Computed values

## La3Co2N6 (I4/mmm)
PET-OMat-S (machine-learned potential) results
E_f: -0.67 eV/atom

## Pd3InSn2 (P6/mmm), ordering with P6/mmm symmetry, 30% of pairs unlike
revTPSS results
remark: doubtful: it includes the strain energy of another functional's geometry
total energy with respect to the P6/mmm configuration with 60% unlike-atom pairs: 23.06 meV per atom